Simulation summary

a-In–Ga–Zn–O with cation ratio In:Ga:Zn = 5:1:3, In atom (neighbours O at 2.04, 2.11, 2.22 and 2.23 Å; H at 1.84 Å; nearest metal In at 3.14 Å; 1.84 Å from the defect) at an O vacancy holding one H (charge -1; as H on metal; the missing O was bonded to 2 In, 1 Ga and 1 Zn; nearest metals In at 1.8 Å, In at 1.9 Å, In at 2.7 Å, In at 3.3 Å and Ga at 3.6 Å)
functional: HSE06 ΔSCF on r2SCAN geometries
remark: not checked against measurements; a learned potential made the glass; it may ionize in a larger cell; metals trap two of the electrons, and in HSE06 such forms are almost never as stable as charge +1; without the cell's charged background, about 0.2 eV higher per unit of positive charge
core-level In 3d binding-energy shift (relative to its element's mean in the defect-free film): -0.05 eV

amorphous InGaZnO4 generated with a cooling rate of 270 K/ps, In atom (with a share of the trapped electrons; neighbours O at 2.16, 2.18, 2.18 and 2.25 Å; nearest metal In at 2.89 Å; 2.48 Å from the defect) at an O vacancy holding one H (charge -1; as H on metal; the missing O was bonded to 1 In and 2 Ga; nearest metals Ga at 1.7 Å, Ga at 1.8 Å, In at 2.5 Å, Ga at 3.4 Å and Zn at 3.4 Å)
functional: HSE06 ΔSCF on r2SCAN geometries
remark: not checked against measurements; a learned potential made the glass; metals trap two of the electrons, and in HSE06 such forms are almost never as stable as charge +1; includes a lasting rearrangement of the glass; without the cell's charged background, about 0.2 eV higher per unit of positive charge
core-level In 3d binding-energy shift (relative to its element's mean in the defect-free film): 0.28 eV

a-In–Ga–Zn–O with cation ratio In:Ga:Zn = 1:4:1, In atom (with a share of the trapped electrons; neighbours O at 2.13, 2.24 and 2.24 Å; nearest metal In at 2.82 Å; 2.6 Å from the defect) at interstitial H (charge -1; as a hydroxyl; nearest metals Ga at 2.4 Å, Ga at 2.5 Å, In at 2.6 Å, Ga at 2.7 Å and In at 2.9 Å)
functional: HSE06 ΔSCF on r2SCAN geometries
remark: not checked against measurements; a learned potential made the glass; metals trap two of the electrons, and in HSE06 such forms are almost never as stable as charge +1; includes a lasting rearrangement of the glass; without the cell's charged background, about 0.2 eV higher per unit of positive charge
core-level In 3d binding-energy shift (relative to its element's mean in the defect-free film): -0.13 eV

a-Al2O3-coated a-InGaZnO4, In atom (bonded to 6 O at 2.08 to 2.42 Å; 3.3 Å from the defect's centre; 4.4 Å into the amorphous InGaZnO4 from the interface) at a Ga vacancy with added 2 H (charge -1; 2.0 Å into the amorphous InGaZnO4 from the interface) in a stack
functional: r2SCAN ΔSCF on HSE06 geometries
remark: atoms' shifts narrowly missed their lab check; one small model of the interface; includes a wider rearrangement of the stack; a lower structure may be missing
core-level In 3d binding-energy shift (relative to the same atom without the defect): -0.36 eV

a-In–Ga–Zn–O with cation ratio In:Ga:Zn = 3:1:1, In atom (neighbours O at 2.03, 2.04, 2.08 and 2.12 Å; nearest metal In at 3.22 Å; 2.35 Å from the defect) at an O vacancy (charge +2; the missing O was bonded to 4 In; nearest metals In at 2.4 Å, Ga at 2.4 Å, In at 2.6 Å, In at 2.7 Å and In at 2.7 Å)
functional: r2SCAN ΔSCF
remark: not checked against measurements; a learned potential made the glass; the structure isn't a minimum in HSE06; without the cell's charged background, about 0.2 eV higher per unit of positive charge
core-level In 3d binding-energy shift (relative to its element's mean in the defect-free film): 0.78 eV

bixbyite indium sesquioxide (No. 206), F–H complex (F_i–H_i), charge 0, atom: In with 5 O at 2.11 to 2.21 Å and 1 F at 2.14 Å, 2.1 Å from the defect
functional: HSE06 ΔSCF on r2SCAN geometries
remark: such values missed their lab check, which had only other elements
core-level In 3d binding-energy shift (relative to the same site in the perfect crystal): 0.09 eV
core-level In 3d binding-energy shift (relative to the mean over In's sites in the perfect crystal): 0.11 eV

a-In-Zn-O (cation ratio In:Zn = 5:1), In atom (with a share of the trapped electrons; neighbours O at 2.08, 2.20, 2.21 and 2.28 Å; nearest metal Zn at 2.98 Å; 2.12 Å from the defect) at an O vacancy (charge 0; the missing O was bonded to 4 In; nearest metals In at 2.0 Å, In at 2.1 Å, In at 2.3 Å, In at 2.4 Å and In at 3.5 Å)
functional: r2SCAN ΔSCF
remark: not checked against measurements; a learned potential made the glass; it may ionize in a larger cell
core-level In 3d binding-energy shift (relative to its element's mean in the defect-free film): -0.60 eV

a-In-Ga-O (cation ratio In:Ga = 1:1), In atom (neighbours O at 2.09, 2.09, 2.10, 2.13 and 2.15 Å; nearest metal Ga at 3.20 Å; 2.33 Å from the defect) at an O vacancy (charge +2; the missing O was bonded to 3 In and 1 Ga; nearest metals Ga at 2.0 Å, In at 2.3 Å, In at 2.5 Å, In at 2.7 Å and In at 3.3 Å)
functional: LAK ΔSCF on r2SCAN geometries
remark: not checked against measurements; a learned potential made the glass; without the cell's charged background, about 0.2 eV higher per unit of positive charge
core-level In 3d binding-energy shift (relative to its element's mean in the defect-free film): -0.04 eV

a-In–Ga–Zn–O with cation ratio In:Ga:Zn = 1:1:4, In atom (neighbours O at 2.08, 2.13, 2.14, 2.16 and 2.62 Å; nearest metal Zn at 3.02 Å; 2.49 Å from the defect) at interstitial H (charge +1; as a hydroxyl; nearest metals Zn at 2.3 Å, Zn at 2.4 Å, Zn at 2.4 Å, In at 2.5 Å and Zn at 2.6 Å)
functional: LAK ΔSCF on r2SCAN geometries
remark: not checked against measurements; a learned potential made the glass; includes a lasting rearrangement of the glass; without the cell's charged background, about 0.2 eV higher per unit of positive charge
core-level In 3d binding-energy shift (relative to its element's mean in the defect-free film): 0.77 eV

amorphous In-Ga-Zn oxide (In:Ga:Zn = 4:2:3), In atom (with a share of the trapped electrons; neighbours O at 2.17, 2.25, 2.28 and 2.53 Å; nearest metal In at 3.10 Å; 3.25 Å from the defect) at an O vacancy (charge 0; the missing O was bonded to 2 In and 2 Zn; nearest metals In at 2.1 Å, Zn at 2.1 Å, Zn at 2.6 Å, In at 3.2 Å and In at 3.5 Å)
functional: HSE06 ΔSCF on r2SCAN geometries
remark: not checked against measurements; a learned potential made the glass; it may ionize in a larger cell; includes a lasting rearrangement of the glass
core-level In 3d binding-energy shift (relative to its element's mean in the defect-free film): -0.36 eV

amorphous In-Ga-Zn oxide (In:Ga:Zn = 2:2:1), In atom (neighbours O at 2.10, 2.12, 2.13 and 2.19 Å; H at 1.81 Å; nearest metal Zn at 3.11 Å; 1.81 Å from the defect) at interstitial H (charge -1; as H on metal; nearest metals In at 1.8 Å, Ga at 1.9 Å, Zn at 3.3 Å, In at 3.4 Å and In at 3.4 Å)
functional: LAK ΔSCF on r2SCAN geometries
remark: not checked against measurements; a learned potential made the glass; usually not the lowest form at this charge; includes a lasting rearrangement of the glass; without the cell's charged background, about 0.2 eV higher per unit of positive charge
core-level In 3d binding-energy shift (relative to its element's mean in the defect-free film): -0.16 eV

amorphous In-Ga oxide (In:Ga = 3:1), In atom (with a share of the trapped electrons; neighbours O at 2.09, 2.26, 2.29 and 2.35 Å; nearest metal Ga at 2.75 Å; 3.53 Å from the defect) at interstitial H (charge -1; as a hydroxyl; nearest metals In at 2.6 Å, Ga at 2.8 Å, Ga at 2.8 Å, In at 2.9 Å and Ga at 3.0 Å)
functional: r2SCAN ΔSCF
remark: not checked against measurements; a learned potential made the glass; it may ionize in a larger cell; metals trap two of the electrons, and in HSE06 such forms are almost never as stable as charge +1; without the cell's charged background, about 0.2 eV higher per unit of positive charge
core-level In 3d binding-energy shift (relative to its element's mean in the defect-free film): -0.60 eV